Computed values

an N vacancy in a stack of monoclinic HfO2(001) sandwiched between TiN(111) electrodes (1.1 Å inside the electrode from interface 1, at a site bonded to 6 Ti, 6.3×10¹³ per cm²) was studied in DFT (r2SCAN) (remark: one site in one model; only its sign was checked against measurements), where its change in electron barrier height, ΔΦB,n (positive = higher EWF) equals 0.02 eV.
one Al atom replacing W in the W(110)/a-Al2O3/W(110) structure with 6.2 added O per nm² (in the electrode's outer plane at interface 1, at a site bonded to 2 O + 6 W, 8.8×10¹³ per cm²) was studied in DFT (PBEsol) (remark: one site in one model; includes a wider rearrangement of the stack; another form of the defect shifts it differently; only its sign was checked against measurements), where its change in electron barrier height, ΔΦB,n (positive = higher EWF) equals 0.61 eV.